Computed values

We ran DFT-r2SCAN on InMgAg2Sr12 (Cmmm) and found that its average distance d_avg from Mg to the 8 nearest atoms is 3.515 Å.